cubic perovskite CaNbO3 (space group Pm-3m) by MACE-MPA-0 (machine-learned potential) → bulk modulus 191 GPa